Simulation summary

A Sn atom occupying a Hf lattice site complexed with a Ca atom occupying a Hf lattice site in m-hafnium(IV) oxide was studied in HSE (remark: some electrons of Ca_Hf–Sn_Hf(-4) may be the host's own), where its metastable transition level above valence band (-3/-4) equals 4.64 eV and its metastable transition level below conduction band (-3/-4) equals 1.05 eV.
The (103) surface of SrMnRuAs2 (space group I-4m2) (ending in Ru over As and, on the other side, ending in Mn over As) was studied in r²SCAN, where its mean surface energy equals 0.80 J/m² and its mean tensile surface stress averaged over directions equals 0.3 N/m.
Within r2SCAN with HSE06 band edges, CuHg$_{2}$BS$_{4}$ (space group No. 82) is found to have a p type limit above valence band of 0.11 eV and a n type limit below conduction band of 0.43 eV.
Within HSE, the (110) surface of sulvanite-type copper tantalum sulfide (space group No. 215) (outermost layer half a layer of Cu$_{2}$S$_{2}$, subsurface CuTaS$_{2}$, from the bulk band edges) is found to have an ionization energy of 5.50 eV.
Within r²SCAN, the (101) surface of Ca$_{2}$ZnSbN (space group No. 123) (outermost layer half a layer of CaZn, subsurface CaSbN) is found to have an outer atoms move out from slab middle (Ca) of -0.18 Å and an outer atoms move out from slab middle (Zn) of -0.42 Å.
Antisite Ca on the Y sublattice in CaY$_{2}$O$_{4}$ (space group No. 63) was studied in HSE (remark: further charges may be stable), where its transition level above valence band (+1/0) equals 0.33 eV, its transition level below conduction band (+1/0) equals 4.39 eV, its transition level above valence band (0/-1) equals 0.60 eV and its transition level below conduction band (0/-1) equals 4.12 eV.
The (0001) surface of SmPdP (space group No. 194) (outermost layer half a layer of Sm, subsurface PdP) was studied in r²SCAN, where its work function equals 2.52 eV.
Within r2SCAN with HSE06 band edges, a Co atom occupying an As lattice site in aktashite (Cu$_{6}$Hg$_{3}$As$_{4}$S$_{12}$) (9b site (0.17, 0.12, 0.99), under growth conditions most favorable to the defect) is found to have a formation energy with Fermi level in mid gap of 1.38 eV.
The (11-20) surface of PuRu$_{3}$B$_{2}$ (space group No. 191) (outermost layer half a layer of Ru, subsurface PuRuB$_{2}$) was studied in r²SCAN, where its moment within spheres of topmost atoms (Ru) equals 0.34 μB and its moment within spheres of topmost atoms (Pu) equals 4.63 μB.
Within r²SCAN, a neutral Ag vacancy in AgCuAl2O4 (space group P-6m2) (Ag-rich) is found to have a unrelaxed formation energy of 0.89 eV.
A Mg atom occupying a Cu lattice site in AgCu$_{2}$PS$_{4}$ (space group No. 31) was studied in DD-RSH-CAM (remark: further charges may be stable), where its transition level above valence band (+1/-1) equals 2.47 eV and its transition level below conduction band (+1/-1) equals 0.39 eV.
Within HSE, the (100) surface of LaSb$_{3}$O$_{9}$ (space group No. 63) (outermost layer 2 O, subsurface LaSb$_{3}$O$_{5}$, from the bulk band edges) is found to have an ionization energy of 8.65 eV.